DFT results

Hf1 O4 Zr1, 2D sheet, +1% uniaxial strain in its plane, at right angles to a shortest lattice vector; PBEsol; E_vac − E_CBM 3.40 eV
Mo2 S3 Se1, 2D sheet, +0.8% biaxial strain in its plane; LDA (remark: doubtful); E_vac − E_CBM 4.14 eV
Ga1 In3 S4, 2D sheet, -0.5% biaxial strain in its plane; PBE (remark: doubtful); E_vac − E_CBM 4.37 eV
Mo1 O6 W1, 2D sheet, +0.8% biaxial strain in its plane; HSE06@PBE (remark: doubtful); E_vac − E_CBM 6.21 eV
CdCl2, sheet, -0.8% biaxial strain in its plane; LDA; E_vac − E_CBM 3.97 eV
Ge1 P1, 2D sheet, -2.4% biaxial strain in its plane; PBEsol; E_vac − E_CBM 3.89 eV
Pt1 Se2, 2D sheet; HSE06; E_vac − E_CBM 4.22 eV
Ga4 S1 Se1 Te2, 2D sheet; PBEsol (remark: doubtful); E_vac − E_CBM 4.02 eV
Cd1 S1 Se1 Sn1, 2D sheet; AM05 (remark: doubtful); E_vac − E_CBM 3.60 eV
Mo1 S4 W1, 2D sheet; PBE; E_vac − E_CBM 4.10 eV
Bi4 Sb2 Te9, 2D sheet; HSE06; E_vac − E_CBM 4.25 eV
Zn2PI, sheet, on the lattice of Zn2PBr; PBEsol+D3(BJ) (remark: doubtful); E_vac − E_CBM 2.09 eV